Calculated properties

r2SCAN+rVV10 shifted to the HSE06 gap predicts that monoclinic Br$_{6}$K$_{2}$Th [P2$_{1}$/c] has an onset of direct absorption at 1 per μm of 5.73 eV, a computed onset above band gap of 0.16 eV, an onset of direct absorption at 10 per μm of 5.78 eV, a direct absorption at 589 nm of 0.00 per μm and an efficiency of an ideal solar cell 0.5 μm thick by direct absorption of 0.0 %.
r2SCAN shifted to the HSE06 gap gives SmGdO$_2$S [No. 156] (remark: 4f levels left out) an onset of direct absorption at 1 per μm of 4.60 eV, a computed onset above band gap of 0.57 eV, an onset of direct absorption at 10 per μm of 5.08 eV, a direct absorption at 589 nm of 0.00 per μm and an efficiency of an ideal solar cell 0.5 μm thick by direct absorption of 0.0 %.